La₄Ga₆O₁₅ in Ima2; DD-r2SCANH with spin-orbit coupling; excess of the least direct gap over the band gap by DD-r2SCANH: 0.00 eV
Sr₃AlHO₄ in I4/mcm; DD-r2SCANH with spin-orbit coupling; excess of the least direct gap over the band gap by DD-r2SCANH: 0.02 eV
sodium triphosphate in C2/c; DD-r2SCANH; excess of the least direct gap over the band gap by DD-r2SCANH: 0.15 eV
H₁₄SiC₄N₂F₆ in P1̄; DD-r2SCANH; excess of the least direct gap over the band gap by DD-r2SCANH: 0.02 eV
Y4O4S3 in Amm2; DD-r2SCANH with spin-orbit coupling; excess of the least direct gap over the band gap by DD-r2SCANH: 0.00 eV
Ag2ZnSiS4 in I-4; DD-r2SCANH with spin-orbit coupling; excess of the least direct gap over the band gap by DD-r2SCANH: 0.16 eV
moganite (silicon dioxide); DD-r2SCANH; excess of the least direct gap over the band gap by DD-r2SCANH: 0.19 eV
Cs₂Li₂ZrS₄ in C222; DD-r2SCANH with spin-orbit coupling; excess of the least direct gap over the band gap by DD-r2SCANH: 0.24 eV